Compound	Space group	System	Functional	Remark	Spin density integrated over the atom's Voronoi cell [electrons]
α-quartz SiO$_2$	P3$_2$21, trigonal	chromium incorporated on the silicon sublattice (CrSi), charge 0, spin 1, about C2 symmetry, nucleus: Si with 4 O at 1.61 to 1.62 Å, 3.13 Å from the atom with the most spin, mean of 2 alike, the higher in isotropic coupling's size of 2 such	DD-PBE0 on HSE06 geometries	-	0.004
monoclinic HfO$_2$	P2$_1$/c, monoclinic	lanthanum incorporated on the hafnium sublattice (LaHf), charge 0, spin 1/2, about C1 symmetry, nucleus: Hf with 7 O at 2.02 to 2.29 Å, 3.89 Å from the atom with the most spin	PBEsol on HSE06 geometries	-	0.006
4H-SiC	P6$_3$mc, hexagonal	fluorine–vacancy complex (FC–VSi), 4H polytype, charge +1, spin 1, on the hexagonal site of Si and the quasi-cubic site of C, about Cs symmetry, nucleus: Si with 4 C at 1.82 to 1.90 Å, 1.82 Å from the atom with the most spin	PBEsol on HSE06 geometries	-	0.019
β-Si$_3$N$_4$	-	magnesium–vacancy complex (MgSi–VN), charge 0, spin 1/2, on the N site with 3 Si at a mean 1.73 Å, about Cs symmetry, nucleus: Si with 3 N at 1.69 Å, 3.42 Å from the atom with the most spin	DD-PBE0 on HSE06 geometries	this charge is never the stable one	0.244